{"compound": "zinc-blende ZnSe", "space_group": "F-43m", "system": "vacancy of Se next to a vacancy of Zn, charge 0, atom: Zn with 4 Se at 2.40 to 2.49 Å, 3.9 Å from the defect", "method": "r²SCAN", "net Bader charge on Zn in the ground state [e]": 0.79, "Bader charge difference Δq of Zn (defective minus pristine crystal) [e]": -0.01}
{"compound": "zirconium boride", "space_group": "P6/mmm", "system": "zinc-on-zirconium substitution", "method": "r²SCAN", "Bader charge on Zn [e]": 0.84, "atomic magnetic moment of zinc [μB]": 0, "defect relaxation volume [Å3]": -2.6, "nearest Zn–B separation [Å]": 2.54, "nearest Zn–Zr separation [Å]": 3.13}
{"compound": "zinc-blende ZnS", "system": "sulfur monovacancy, charge +2, atom: Zn with 3 S at 2.25 Å, 2.9 Å from the defect", "method": "r²SCAN", "net Bader charge on Zn in the ground state [e]": 0.91, "Bader charge difference Δq of Zn (defective minus pristine crystal) [e]": -0.03}
{"compound": "hydroxylated wurtzite ZnO(0001), with 5.6 bridging OH per nm²", "system": "surface Zn atom (bonded to 3 O, and to N of the adsorbate; 1.1 Å below the adsorbate-free surface's top heavy atom) beside the adsorbed product of the step O-H* + Ga(NMe2)3 → O-Ga(NMe2)2* + HNMe2, coverage 0.92 per nm²", "method": "r2SCAN on r2SCAN+rVV10 geometries", "remark": "the slab has an unscreened polarization field; the product may have lower forms", "Zn Bader charge (ground state) [e]": 1.24}
{"compound": "trinickel silicide", "space_group": "Pm-3m", "system": "vacancy-assisted zinc migration, substituting for Ni, as a complex with a vacant Ni site", "method": "r²SCAN", "Bader charge on Zn at the saddle point [e]": 0.23, "μ(Zn) at the transition state [μB]": 0, "relaxation volume ΔV_rel at the transition state [Å3]": 1.8, "d_min(Zn-Ni) at the TS [Å]": 2.32, "d_min(Zn-Si) at the TS [Å]": 2.55}
{"compound": "Zn single atom on defective free-standing 1H-WSe2 monolayer with a four-atom vacancy (1 W + 3 neighbouring Se) cut from the upper side", "system": "adsorbed from above", "method": "r2SCAN+rVV10", "Bader charge of Zn [e]": 0.41, "Hirshfeld magnetic moment of Zn [μB]": 0.00, "total spin moment of the cell [μB]": 0.0, "minimum Zn–Se separation [Å]": 2.46, "minimum Zn–W separation [Å]": 2.71}
{"compound": "added Zn atom in a-Ir45Ta55", "system": "atom relaxed after insertion at the largest voids, unweighted mean over sites", "method": "r²SCAN", "remark": "a learned potential made the glass", "Bader charge of Zn at the transition state of the easiest hop [e]": -0.16, "Bader volume of Zn at the saddle point of the lowest-barrier hop [Å3]": 12.9, "magnetic moment of Zn at the saddle point of the lowest-barrier hop [μB]": 0, "NN distance of Zn (saddle point, lowest-barrier hop) [Å]": 2.42}
{"compound": "dinickel silicide", "space_group": "Pnma", "system": "vacancy-assisted zinc migration, Ni sublattice, paired with V_Ni, lattice parameters b < a < c", "method": "r²SCAN", "net atomic charge of Zn from Bader analysis, lowest-energy state [e]": 0.36, "Zn magnetic moment in the lowest-energy configuration [μB]": 0, "relaxation volume in the lowest-energy state [Å3]": -1.2, "closest Zn-Si contact in the lowest-energy structure [Å]": 2.47, "closest Zn-Ni contact in the lowest-energy structure [Å]": 2.47}